Within r2SCAN+rVV10 with HSE06 band edges, R-3m CuAlO2(01-12) on P-4m2 InGaSb2(100) [zincblende (110)] is found to have a valence band lineup (CuAlO2 measured from InGaSb2) of -1.64 eV and a conduction band lineup (CuAlO2 measured from InGaSb2) of 1.74 eV.
Within r2SCAN+rVV10, an orthorhombic lead zirconate (001) (distorted by relaxation)/hexagonal tungsten carbide (10-10) stack (remark: this method missed its lab check) is found to have a static dielectric constant κ of the film's parent bulk crystal perpendicular to the interface of 89.1 and a bulk ε∞,zz of the film material (z along the film normal) of 5.72.
the silicon(001)/pentaniobium trisilicide interface, with interfacial Mg was studied in r2SCAN with HSE06 band edges (remark: this method failed its lab check), where its n-type Schottky barrier equals 0.33 eV and its p-type Schottky barrier equals 0.79 eV.
Within r2SCAN, the indium arsenide (001)/terbium interface is found to have a γ_int of -2.96 J/m².